DFT (PBEsol) predicts that rhombohedral RbAuF6 (R-3) (+0.5% biaxial strain in the (0001) plane) has a calculated smallest direct gap of 2.261 eV. MGGAC predicts that triclinic CH3N3O2S (P-1) (at 1 GPa) has a calculated smallest direct gap of 4.951 eV. HSE06 hybrid DFT predicts that rhombohedral YAgO2 (R-3m) has a calculated smallest direct gap of 4.397 eV. r2SCAN meta-GGA gives orthorhombic BeSiAs2 (Amm2) a calculated smallest direct gap of 0.322 eV. When unstrained MgSiO3 (enstatite, Pbca) is measured, the band gap is 8.8 eV (300 K, normal-incidence specular reflectance). DD-PBE0 predicts that MgSiO3 (P21/c) (+2% biaxial strain in the (100) plane) has a calculated smallest direct gap of 8.441 eV. GW (G0W0@r²SCAN) gives monoclinic Al4Ge4Te3S (Pm) a calculated smallest direct gap of 1.540 eV. vdW-DF2 gives monoclinic Sr3CaZn4O8 (Pm) a calculated smallest direct gap of 2.457 eV. TASK gives rhombohedral Ag3NbS3Te (R3m) a calculated smallest direct gap of 2.219 eV.